DFT results

| formula | case | functional | H–O separation at the saddle point for the bond that forms [Å] | Hf–O separation at the saddle point for the bond that forms [Å] | d$_{TS}$(O–H) of the bond cleaved in the reaction [Å] | d$_{TS}$(Hf–O) of the bond cleaved in the reaction [Å] | lower bound on the magnitude of the imaginary vibrational frequency at the transition state [cm^-1] | ZPE(TS) − ZPE(separated reactants) [eV] |
|---|---|---|---|---|---|---|---|---|
| (101) surface of α-cristobalite SiO$_{2}$ with 4.9 single Si-OH groups per nm² | reaction O-H* + Hf(MeCp)2Me(OMe) → O-Hf(MeCp)2Me* + MeOH (Hf(MeCp)2Me(OMe) = methoxo(methyl)bis(methylcyclopentadienyl)hafnium), cell footprint 1.63 nm² | r2SCAN+rVV10 | 1.31 | 2.38 | 1.11 | 2.21 | 182 | 0.03 |